Simulation summary

monoclinic Ca4S3OCl4 in C2, no. 5; rev-vdW-DF2; volume: 22 Å³/atom